Calculated properties

PBEsol gives one Mo adatom at the A step of Zn(0001), the step with a square microfacet (remark: the same calculation in r2SCAN+rVV10 missed its lab check on metal adatoms; the adatom is metastable, as it's lower once it enters or rearranges the surface; the adatom is partly embedded, or the surface buckles under it; probably depends on the cell's size; functionals disagree on its spin) a ΔE_ads at the bottom of the step, from the free atom (negative for exothermic adsorption) of -4.432 eV. HSE06 on r²SCAN geometries predicts that a Ga atom (bonded to 4 O; 2.86 Å from the defect) at an O vacancy (charge 0; the missing O was bonded to 1 In and 2 Ga; nearest metals Ga at 1.4 Å, In at 2.0 Å, Ga at 2.7 Å, Ga at 2.9 Å and Ga at 3.3 Å) in amorphous InGaO_x (In/Ga = 1/5) (remark: such values missed their lab check; a learned potential made the glass) has a ⁷¹Ga quadrupole coupling C_Q (eQV_zz/h) of 26.9 MHz.